formula & symmetry & case & theory & remark & result & expt. \\
\hline
BiSbSe$_{2}$Te & R3m & - & HSE06 with spin-orbit coupling & - & E$_{g}$,dir − E$_{g}$ (HSE06+SOC) 0.00 eV; HSE06 energy gap without minus with spin-orbit interaction 0.65 eV & - \\
AgMg$_{3}$O$_{12}$P$_{3}$Pd & Imma & - & G0W0 with spin-orbit coupling & - & calculated bandgap 3.42 eV & - \\
Fe$_{3}$Sn & R-3m & - & r²SCAN & - & maximum local magnetic moment 2.84 Bohr magnetons; saturation magnetisation μ_0M_s 1.65 T; magnitude of the spin polarisation P at the Fermi energy 21 %; energy of the lowest non-ferromagnetic order relative to the ferromagnetic state 88 meV per magnetic atom & Fe3Sn (D0_19, P63/mmc): ordered moment = 2.27 μB (for Fe, 77 K); Fe3Sn (P63/mmc): saturation magnetisation = 1.48 T (300 K) \\
Co3Ir8Ge4 & P4/mmm & - & r²SCAN & - & average volume per atom 13.9 Å³/atom & - \\
Ba$_{3}$O$_{32}$P$_{8}$PtV$_{4}$ & P1 & - & r2SCAN+U & the magnetic order is undecided & magnetic moment per atom 0.04 μB/atom & - \\
CsFO$_{2}$Te & Cm & - & r2SCAN+rVV10 & - & ΔH$_{f}$ -1.82 eV/atom & - \\
Ge$_{3}$MnNi$_{4}$O$_{12}$ & R-3 & - & r2SCAN+U & - & average volume per atom 9.6 Å³/atom & - \\
monoclinic CoGe & C2/m & (510) surface, no spin & RPBE & - & vacuum work function 4.55 eV & - \\
chalcopyrite CuGaTe$_{2}$ & I-42d & - & HSEsol & - & average volume per atom 26.7 Å³/atom & - \\
Bi3In3O2F14 & Pc & - & HSE & - & calculated bandgap 3.12 eV & - \\
Na3Be2ZnP3 & Cmcm & (101) surface & r²SCAN & - & surface formation energy 0.76 J m⁻² & - \\
Au$_{2}$F$_{8}$Sr & P2/c & - & r2SCAN+rVV10 & - & shear elastic modulus 13 GPa; Young modulus 34 GPa & - \\
Ag$_{2}$SeTe$_{2}$ & R-3m & (110) surface & r2SCAN+rVV10 & - & vacuum work function 5.30 eV & - \\
SrLaPt6P2 & P4mm & - & r²SCAN & - & average volume per atom 18.3 Å³/atom & - \\
Ag2SnBr4 & I4/mmm & - & HSE06 with spin-orbit coupling where it matters, at 300 K & - & HSE06 density-of-states hole mass m$_{dh}$ 0.80 mₑ & - \\
BeV2O6 & P-1 & - & r2SCANh & - & magnetic moment per atom 0.00 μB/atom & - \\
O$_{2}$Rb$_{2}$Sn & P2$_{1}$2$_{1}$2$_{1}$ & - & r²SCAN & - & ΔH$_{f}$ -1.52 eV/atom & - \\
Mg$_{3}$Se$_{2}$Te & Cmcm & - & r2SCAN+rVV10 & - & theoretical density 4.46 g/cm3; formation energy with respect to competing phases 47 meV atom⁻¹; E$_{coh}$ 3.50 eV/atom & - \\
Pd3Te2 & Ibam & no spin & r²SCAN & - & ΔH$_{f}$ -0.34 eV/atom & - \\
HfIrSi & Pnma & - & r2SCAN, from the Fermi surface & - & average unscreened plasma frequency 2.81 eV & - \\
KPt$_{4}$ & P6$_{3}$/mmc & - & r²SCAN & - & ΔH$_{f}$ 0.00 eV/atom & - \\
Ga$_{2}$S$_{3}$ & C2/m & - & r²SCAN & - & ε$_{∞}$ (r2SCAN) 7.32 & Ga2S3 (γ, F-43m): electronic permittivity = 5.8 (298 K, infrared reflectivity) \\
CuAu-ordered In$_{0.5}$Ga$_{0.5}$Sb & - & - & r2SCAN+rVV10 & - & average volume per atom 31.6 Å³/atom & - \\
Cd$_{2}$N$_{8}$Ti$_{9}$Zn$_{2}$ & P-3m1 & - & r²SCAN & - & ΔH$_{f}$ -1.51 eV/atom & - \\
BaMgSb & P4/nmm & - & r²SCAN & - & magnetic moment per atom 0.31 μB/atom & - \\
Ge$_{2}$Li$_{12}$S$_{5}$ & R-3m & - & r2SCANh & - & average volume per atom 15.8 Å³/atom & - \\
Mg$_{6}$Rh & Cmcm & (221) surface & r²SCAN & - & vacuum work function 3.66 eV & - \\
BiKMoO$_{8}$W & C2 & - & r2SCAN+rVV10 & - & average volume per atom 14.2 Å³/atom & - \\
BaLaMgO$_{6}$Ru & I-4 & - & HSE & - & calculated bandgap 2.48 eV & - \\
Al$_{2}$As$_{4}$GeMg & I-4 & - & r2SCAN+rVV10 & - & magnetic moment per atom 0.00 μB/atom & - \\
LiSr$_{4}$Tl$_{12}$ & Im-3m & - & r²SCAN & - & incompressibility 32 GPa & - \\
O$_{12}$W$_{3}$Y$_{2}$ & C2/c & - & HSE & - & average volume per atom 13.6 Å³/atom & - \\